Computed values

At the r2SCAN+rVV10 with HSE06 band edges level, Pbam Ca2SnO4(111) on P42/mnm GeO2(101), fit 2 shows a valence band discontinuity ΔEv (positive if higher in the film) of -0.0123 eV and a conduction band discontinuity ΔEc (positive if higher in the film) of 0.713 eV.